{"formula": "Al2Ir2FeMnTi2", "sg": "P-4m2", "xc": "r2SCAN", "spectral position of the reflectivity minimum [nm]": 490, "reflectance at the dip [%]": 44}
{"formula": "caesium tetrachloroferrate(III)", "sg": "Pnma", "xc": "r2SCAN+U+rVV10", "avg. Bader vol. (Cs) [Å³]": 38.6, "avg. Bader vol. (Fe) [Å³]": 11.1, "avg. Bader vol. (Cl) [Å³]": 34.7}